| Formula | Symmetry | Case | expt. | Functional | Remark | Calculated energy gap [eV] |
|---|---|---|---|---|---|---|
| PbSiS2Se2 | C2 | - | - | HSE06 | - | 1.52 |
| SrTiO3 | R-3 | +1.5% biaxial strain in the (10-10) plane | unstrained SrTiO3 (perovskite): band gap 3.2 eV (approximate value) | HSE06 | - | 5.31 |
| Cd2Be2SeTe3 | Amm2, orthorhombic | - | - | HISS+SOC | - | 2.00 |
| Al6NP5 | Pmm2, orthorhombic | - | - | HSE06 | - | 1.15 |
| Zn3SO2 | Pm, monoclinic | - | - | HSE06 | - | 1.54 |
| TiHfSSe3 | P3m1 | at 1 GPa | - | HSE06 | doubtful | 0.38 |
| AuNaC2 | P-6m2, hexagonal | - | - | HSE06 | - | 2.84 |
| FeB-type TiSi | Pnma, orthorhombic | +0.5% biaxial strain in the (001) plane | unstrained TiSi (Pnma): band gap 0 eV (metallic, no gap) | r²SCAN | - | 0.00 |